Formula  Symmetry  Case  Method  Result
Sr4AgAu  P4/mmm  -  r2SCAN meta-GGA  Ag 4d orbital occupancy per atom 9.9; mean energy of the filled silver 4d states measured from the Fermi level -5.23 eV; Au 5d orbital occupancy per atom 9.9; mean energy of the filled gold 5d states measured from the Fermi level -4.80 eV
monoclinic Ba3Al2Sn4  C2/m, monoclinic  -  r2SCAN meta-GGA  Im ε_inter at ħω = 3 eV 19; Im ε_inter at ħω = 5 eV 5.9
trigonal Bi2In2Te5  P-3m1, trigonal  -  r²SCAN+rVV10  reflectance at 450 nm 67 %; reflectance at 550 nm 63 %; reflectance at 633 nm 60 %; reflectance at 650 nm 60 %
CsGdNb6Cl18  R3  -  r²SCAN+rVV10  magnetic moment on the gadolinium atom 6.94 μ_B
Sc3ZrO6  P21/m  -  HSE06 hybrid DFT  calculated electronic band gap 0.00 eV
trigonal Bi2Sn2Te2S3  P-3m1, trigonal  -  r²SCAN+rVV10  Bi 6s orbital occupancy per atom 2.0; occupied Bi 6s band centre relative to the VBM -10.97 eV; Bi 6p orbital occupancy per atom 2.5; Sn 5s orbital occupancy per atom 1.9; occupied Sn 5s band centre relative to the VBM -5.85 eV; Sn 5p orbital occupancy per atom 1.6
CaPd3Sn  Cmcm  -  r2SCAN meta-GGA  ratio of absorption cross-section to particle volume for a small sphere suspended in water at wavelengths of 400 to 700 nm 24 μm²/μm³; ratio of absorption cross-section to particle volume for a small sphere suspended in water at wavelengths of 700 to 1350 nm 5.4 μm²/μm³
triclinic C6H7N2NaO6  P-1, triclinic  -  r²SCAN+rVV10  bulk modulus B 24 GPa
tetragonal Mg2Ir5AlB2  P4/mbm, tetragonal  -  r2SCAN meta-GGA  real part of the relative permittivity at 633 nm 3.3; absorptive part ε2 of the complex permittivity for 633 nm light 14
hexagonal Zr4ZnSnC2  P-6m2, hexagonal  -  r2SCAN meta-GGA  Im ε_inter at ħω = 0.5 eV 51; Im ε_inter at ħω = 0.75 eV 35; Im ε_inter at ħω = 1 eV 44; Im ε_inter at ħω = 1.25 eV 26; Im ε_inter at ħω = 1.5 eV 17; Im ε_inter at ħω = 2 eV 16
monoclinic ZnNiPuO6  C2/c, monoclinic  -  r²SCAN+U  unsigned on-site spin magnetic moment (Ni, w/ SOC) 1.00 μ_B; unsigned on-site spin magnetic moment (Pu, w/ SOC) 1.08 μ_B
cubic EuCu  Pm-3m, cubic  -  r2SCAN meta-GGA  magnetic moment per atom 3.67 Bohr magnetons per atom
tetragonal La5Mg2Sn  I4/mmm, tetragonal  recoil-free γ-ray resonance absorption by tin-119  r2SCAN meta-GGA  isomer shift (IS) at the Sn site relative to CaSnO3 or SnO2 1.89 mm/s; nuclear quadrupole splitting of Sn 0.36 mm/s; principal component of the electric field gradient at the tin site -4.37 ×10²¹ V/m²; quadrupole asymmetry parameter for tin 0.00
orthorhombic V6Mn5Ru  Immm, orthorhombic  -  r2SCAN meta-GGA  mean atomic volume 13.4 Å³ per atom
V4SbSe8  I-4m2  121Sb Mössbauer spectrum  r2SCAN meta-GGA  δIS (Sb, rel. to InSb) -3.90 mm/s
TlBa2PuF8  I-4m2  -  r²SCAN+U  Tl 6s orbital occupancy per atom 1.9; occupied Tl 6s band centre relative to the VBM -3.97 eV; Tl 6p orbital occupancy per atom 0.4; occupied Tl 6p band centre relative to the VBM -5.25 eV; Ba 5p orbital occupancy per atom 5.9; occupied Ba 5p band centre relative to the VBM -12.24 eV
tetragonal Gd2Fe3Si5  P4/mnc, tetragonal  -  r2SCAN meta-GGA  maximum spin moment within an atomic sphere 7.05 μ_B; energy by which the best altermagnetic configuration is favored over the best non-altermagnetic one -1.4 meV per magnetic atom
orthorhombic Sr2SiN2  Cmce, orthorhombic  -  r2SCAN meta-GGA  E_form -1.02 eV/atom
In3Te  R-3m  -  r²SCAN+rVV10  In 5s PDOS at EF (states/eV/In atom) 0.093; In 5p PDOS at EF (states/eV/In atom) 0.32; Te 5s PDOS at EF (states/eV/Te atom) 0.036; Te 5p PDOS at EF (states/eV/Te atom) 0.20
monoclinic K2Ce2MgSe6  C2/m, monoclinic  -  r²SCAN+rVV10  K 3p orbital occupancy per atom 6.0; occupied K 3p band centre relative to the VBM -12.80 eV; Ce 5d orbital occupancy per atom 2.1; Ce 4f orbital occupancy per atom 1.0; occupied Ce 4f band centre relative to the VBM -0.38 eV; Se 4p orbital occupancy per atom 4.7
rhombohedral K3AuSe2  R-3c, rhombohedral  -  r²SCAN+rVV10  shear modulus of elasticity 8.4 GPa; E 22.2 GPa; negative ratio of transverse to axial strain 0.32; calculated density 3.85 g/cm^3; bulk modulus 20.6 GPa; Ranganathan–Ostoja-Starzewski anisotropy index 0.17
YAsO  Imm2  -  r2SCAN meta-GGA  λ at the reflectance dip 420 nm; dip reflectance 35 %
orthorhombic Rb2AuSbS4  Pbcm, orthorhombic  -  r²SCAN+rVV10  mean atomic volume 30.1 Å³ per atom
orthorhombic BeInF3  Pnma, orthorhombic  -  r2SCAN meta-GGA  electron band mass 0.55 m₀